Calculated properties

| Compound | Symmetry | Method | Remark | Highest-frequency Γ mode without LO–TO splitting [cm-1] |
|---|---|---|---|---|
| Mn3Co5Ni2 | P3m1 | PET-OMat-S (machine-learned potential) | without LO-TO splitting | 283 |